DFT results

[r2SCAN with HSE06's shift] non-crystalline Hf₂₃.₆Ta₅Y₄.₇O₆₆.₇ (remark: a learned potential made the glass): computed Tauc gap = 5.10 eV, refractive index at 633 nm = 2.081
[r2SCAN with HSE06's shift] amorphous Si27Al21Te52 oxide (remark: a learned potential made the glass): computed Tauc gap = 3.88 eV, refractive index at 633 nm = 1.868
[r2SCAN with HSE06's shift] amorphous (In2O3)0.438(MgO)0.328(Ga2O3)0.125(WO3)0.109 (remark: a learned potential made the glass): computed Tauc gap = 2.99 eV, refractive index at 633 nm = 2.029
[r2SCAN with HSE06's shift] amorphous Hf62Sr38 oxynitride with 40% N (remark: a learned potential made the glass): computed Tauc gap = 3.55 eV, refractive index at 633 nm = 2.192
[r2SCAN with HSE06's shift] amorphous SiO2–Y2O3–Al2O3 (90.1 mol% SiO2, 6.6 mol% Y2O3, 3.3 mol% Al2O3) (remark: a learned potential made the glass): computed Tauc gap = 6.58 eV, refractive index at 633 nm = 1.521
[r2SCAN with HSE06's shift] amorphous Ga17Sb23Se60 (at.%) (remark: a learned potential made the glass; this method failed a lab check: Tauc gap, between like materials): computed Tauc gap = 1.56 eV
[r2SCAN with HSE06's shift] amorphous ZrO2–Sc2O3 (91.3 mol% ZrO2, 8.7 mol% Sc2O3) (remark: a learned potential made the glass): computed Tauc gap = 5.05 eV, refractive index at 633 nm = 2.201
[r2SCAN with HSE06's shift] amorphous Y0.36Al0.27La0.27Sr0.1O1.05N0.26 (remark: a learned potential made the glass): computed Tauc gap = 3.81 eV, refractive index at 633 nm = 2.032
[r2SCAN with HSE06's shift] amorphous Si24Te45Se8S23 (at.%) (remark: a learned potential made the glass; this method failed a lab check: Tauc gap, between like materials): computed Tauc gap = 1.14 eV
[r2SCAN with HSE06's shift] amorphous Al0.59Zr0.26Hf0.1Y0.05O1.18N0.33 (remark: a learned potential made the glass): computed Tauc gap = 4.13 eV, refractive index at 633 nm = 2.044
[r2SCAN with HSE06's shift] amorphous GeO2–TiO2 (89 mol% GeO2, 11 mol% TiO2) (remark: a learned potential made the glass): computed Tauc gap = 5.14 eV, refractive index at 633 nm = 1.680
[r2SCAN with HSE06's shift] amorphous Ta92Si8 oxide (remark: a learned potential made the glass): computed Tauc gap = 4.75 eV, refractive index at 633 nm = 2.048
[r2SCAN with HSE06's shift] amorphous Ga6Ge25Sb14Se55 (at.%) (remark: a learned potential made the glass; this method failed a lab check: Tauc gap, between like materials): computed Tauc gap = 1.10 eV
[r2SCAN with HSE06's shift] amorphous La0.44Zr0.35Al0.21O0.67N0.67 (remark: a learned potential made the glass): computed Tauc gap = 3.25 eV, refractive index at 633 nm = 2.371
[r2SCAN with HSE06's shift] amorphous Ge44Sb25Se31 (at.%) (remark: a learned potential made the glass; this method failed a lab check: Tauc gap, between like materials): computed Tauc gap = 0.417 eV
[r2SCAN with HSE06's shift] amorphous (TiO2)0.74(BaO)0.26 (remark: a learned potential made the glass): computed Tauc gap = 4.42 eV, refractive index at 633 nm = 2.158
[r2SCAN with HSE06's shift] amorphous (Ta2O5)0.333(TiO2)0.667 (remark: a learned potential made the glass): computed Tauc gap = 4.16 eV, refractive index at 633 nm = 2.276
[r2SCAN with HSE06's shift] amorphous (ZnO)0.563(Ga2O3)0.149(WO3)0.161(SnO2)0.126 (remark: a learned potential made the glass): computed Tauc gap = 3.54 eV, refractive index at 633 nm = 2.015
[r2SCAN with HSE06's shift] amorphous (HfO2)0.55(SrO)0.45 (remark: a learned potential made the glass): computed Tauc gap = 5.37 eV, refractive index at 633 nm = 1.920
[r2SCAN with HSE06's shift] amorphous GeO2–SiO2–La2O3 (87.2 mol% GeO2, 10.3 mol% SiO2, 2.6 mol% La2O3) (remark: a learned potential made the glass): computed Tauc gap = 4.94 eV, refractive index at 633 nm = 1.676
[r2SCAN with HSE06's shift] amorphous Al0.88Sc0.06Zr0.06O0.95N0.39 (remark: a learned potential made the glass): computed Tauc gap = 4.60 eV, refractive index at 633 nm = 1.880
[r2SCAN with HSE06's shift] amorphous Ge21Si21Te27Se31 (at.%) (remark: a learned potential made the glass; this method failed a lab check: Tauc gap, between like materials): computed Tauc gap = 1.21 eV
[r2SCAN with HSE06's shift] amorphous Si0.93Zr0.07O0.35N1.1 (remark: a learned potential made the glass): computed Tauc gap = 3.65 eV, refractive index at 633 nm = 1.981
[r2SCAN with HSE06's shift] amorphous HfO2–TiO2 (51 mol% HfO2, 49 mol% TiO2) (remark: a learned potential made the glass): computed Tauc gap = 4.17 eV, refractive index at 633 nm = 2.278
[r2SCAN with HSE06's shift] amorphous La73Y18Ba9 oxide (remark: a learned potential made the glass): computed Tauc gap = 4.84 eV, refractive index at 633 nm = 2.045
[r2SCAN with HSE06's shift] amorphous (HfO2)0.788(Al2O3)0.212 (remark: a learned potential made the glass): computed Tauc gap = 5.71 eV, refractive index at 633 nm = 1.970
[r2SCAN with HSE06's shift] amorphous Hf78Si22 oxide (remark: a learned potential made the glass): computed Tauc gap = 5.68 eV, refractive index at 633 nm = 1.944
[r2SCAN with HSE06's shift] amorphous Si50Se50 (remark: a learned potential made the glass; this method failed a lab check: Tauc gap, between like materials): computed Tauc gap = 1.87 eV
[r2SCAN with HSE06's shift] amorphous Zr89Ba11 oxide (remark: a learned potential made the glass): computed Tauc gap = 5.15 eV, refractive index at 633 nm = 2.112
[r2SCAN with HSE06's shift] amorphous Ge10Si11Te68Se11 (at.%) (remark: a learned potential made the glass; this method failed a lab check: Tauc gap, between like materials): computed Tauc gap = 0.678 eV
[r2SCAN with HSE06's shift] amorphous (SnO2)0.71(In2O3)0.187(Al2O3)0.103 (remark: a learned potential made the glass): computed Tauc gap = 2.50 eV, refractive index at 633 nm = 2.017
[r2SCAN with HSE06's shift] amorphous (Al2O3)0.476(SiO2)0.387(Li2O)0.137 (remark: a learned potential made the glass): computed Tauc gap = 5.86 eV, refractive index at 633 nm = 1.606